Calculated properties

compound	case	theory	remark	result
HfO2/SiO2 on strained Si0.75Ge0.25(001) with the in-plane lattice constant of Si	Si atom (bonded to 2 Si at 2.33 to 2.39 Å and 2 Ge at 2.39 to 2.40 Å; 3.1 Å into the Si0.75Ge0.25 from the Si0.75Ge0.25/SiO2 interface at the channel's lower face) in a stack	PBEsol ΔSCF on HSE06 geometries	atoms' shifts narrowly missed their lab check; one small model of the interface; the alloy is an ordered stand-in; the frozen core made Si's shifts 12% too large in test molecules	core-level Si 2p binding-energy shift (relative to the mean line inside the Si0.75Ge0.25) 0.06 eV; initial-state part of the Si 2p shift (relative to the mean line inside the Si0.75Ge0.25) 0.06 eV; final-state (screening) part of the Si 2p shift (relative to the mean line inside the Si0.75Ge0.25) 0.00 eV
amorphous SiO2 with 4.1×10¹⁴ OH/cm²	reaction [C4H12NSi]* + Ru(dmbd)(CO)3 → [C4H12NSi]Ru(dmbd)(CO)2* + CO (Ru(dmbd)(CO)3 = tricarbonyl(2,3-dimethylbutadiene)ruthenium) at a full inhibitor layer of bis(dimethylamino)dimethylsilane (bound by SiMe2(NMe2)2 + H* → SiC4H12N* + C2H7N; 2.1 per nm²), less one molecule per cell,, 1.45 nm² cell	r²SCAN+rVV10	an unconfirmed saddle; one patch of a glass that a learned potential made; the reference layer relaxed to a lower form; the slab has a lower form	reacting Ru-N distance at the transition state 2.79 Å; reacting Ru-C distance at the transition state 2.56 Å
gas-phase dissociative electron attachment e⁻ + AlMe2(CH2tBu) → AlMe2 + CH2tBu⁻	-	r²SCAN-D4//ωB97X-D3(BJ)	not checked against measurements	thermochemical threshold energy at 0 K 3.13 eV
a-In-Zn-O (cation ratio In:Zn = 1:3)	Zn atom (bonded to 4 O at 1.91 to 2.04 Å), defect-free, quenched sample 4	LAK on r²SCAN geometries	such values missed their lab check; a learned potential made the glass	quadrupole coupling C_Q of ⁶⁷Zn -15.4 MHz
neutral Ne atom interacting with a neutral Mg atom in vacuum	lowest electronic state found, the interaction energy over the bare nuclei's repulsion	scalar-relativistic r²SCAN	not checked against measurements	screening function (0.1 Å apart) 0.526; screening function (0.125 Å apart) 0.461; screening function (0.15 Å apart) 0.410; screening function (0.2 Å apart) 0.330; screening function (0.25 Å apart) 0.266; screening function (0.3 Å apart) 0.213
the reaction CH3C(C)CH* → CH3CC* + CH* on Al-terminated γ-TiAl(110)	-	rev-vdW-DF2	-	C-C distance in the transition state (breaking bond) 2.03 Å; magnitude of the transition state's imaginary frequency (rigid slab) 370 cm-1; net Bader charge on the adsorbate in the transition state -3.68 e; zero-point correction to the forward barrier -0.08 eV
reaction GeH(NH2)2(g) + e⁻ → Ge(NH2)2⁺(g) + H(g) + 2e⁻	-	B2GP-PLYP-D3(BJ)//ωB97X-D3(BJ)	not checked against measurements	thermochemical threshold energy at 0 K 9.76 eV
thermal ALD of Rh on Rh(211) from alternating pulses of (η5-C5H5)Rh(CO)2 and HCOOH	doses: 10 Pa for 2 s then 100 Pa for 10 s, with 5 s purges	a mean-field microkinetic model on rev-vdW-DF2 (worse than guessing on published processes)	this model missed its lab check; every site acts as a step edge in the model; the precursor already loosens a ligand as it lands; the model has no sink for the precursor's carbon, so any that stays limits growth; no growth of Rh, with solid C favoured; that may be false, as this functional puts deposition too far uphill; not yet steady	net Rh growth per cycle (300 °C) 0.0075 atoms/nm²
dissociation of adsorbed CHCHCHCHC into adsorbed CHCHCHCH and adsorbed C on the Si-terminated (112) surface of tetragonal MoSi2	-	harmonic transition-state theory on RPBE//rev-vdW-DF2	the surface itself rearranges; the barrier may be too low, as DFT didn't follow the whole path; the saddle is mainly another motion than the bond's breaking	log10 of the forward rate constant in s⁻¹ (200 °C) -9.6; log10 of the forward rate constant in s⁻¹ (300 °C) -5.4; log10 of the forward rate constant in s⁻¹ (400 °C) -2.4; log10 of the backward rate constant in s⁻¹ (300 °C, per site at unit coverages) 3.3
zinc-blende cadmium sulfide	S-site As (AsS), in the growth that favours it most, with chemical potentials relative to the elements of -0.1 eV for As and -1.38 eV for S	r²SCAN with HSE06 band edges	not checked against measurements	formation energy with Fermi level at valence band top (charge +3) 0.26 eV; formation energy with Fermi level at valence band top (charge +2) 0.56 eV; formation energy with Fermi level at valence band top (charge +1) 0.87 eV; formation energy with Fermi level at valence band top (charge -1) 2.36 eV
the gas-phase ion-pair formation e⁻ + InFCl2 → InFCl⁺ + Cl⁻ + e⁻	-	ωB97M-V//ωB97X-D3(BJ)	not checked against measurements	thermochemical threshold energy at 0 K 8.56 eV
neutral O atom interacting with a neutral Nb atom in vacuum	lowest electronic state found, spin-unrestricted	scalar-relativistic r²SCAN	-	net number of unpaired spins (0.15 Å apart) 1; net number of unpaired spins (0.2 Å apart) 1; net number of unpaired spins (0.25 Å apart) 1; net number of unpaired spins (0.3 Å apart) 1; net number of unpaired spins (0.35 Å apart) 1; net number of unpaired spins (0.4 Å apart) 1